r2SCAN+rVV10 with dielectric-dependent hybrid r2SCAN band edges gives the tetragonal CdZnTe$_{2}$(001) [zincblende (100)]/cubic CdSe(100) heterojunction, fit 3 (remark: not checked against measurements) a valence band offset of CdZnTe$_{2}$ with respect to CdSe of 0.82 eV and a conduction band offset of CdZnTe$_{2}$ with respect to CdSe of 0.87 eV.